Calculated properties

trigonal ordered Mg0.25Cd0.25Zn0.5O [P3m1] by PBEsol -> cell parameter a 3.316 angstrom, lattice constant c 10.82 angstrom, calculated density 5.343 g/cm³, average nearest-neighbor distance 1.991 angstrom, shortest O–neighbor distance in the first coordination shell 1.950 angstrom, longest O–X distance (X = first-shell neighbor) 2.215 angstrom